DFT results

formula & system & method & QE at 248 nm [%] \\
\hline
B-vanadia & wavelength: 248, thickness: 2000, diameter: 80, bias: 5, gap: HSE06, bands: semilocal & a photodiode's simulation (drift-diffusion, with HSE06's gap and AMSET on r²SCAN's bands) & 100 \\